First-principles data

crystal & symmetry & case & method & result \\
\hline
CaClI & C2/m, monoclinic & +3% uniaxial strain along [001], other dimensions held & rVV10 & strain energy 3.246 meV per atom; uniaxial normal stress (compression negative) 1.001 GPa \\
In$_2$AlBAs$_4$ & Amm2, orthorhombic & +0.75% biaxial strain in the (001) plane & MACE-MPA-0+D3(BJ) (machine-learned potential) & strain energy 0.580 meV per atom; half-trace of the in-plane stress tensor (compression negative) 0.537 GPa \\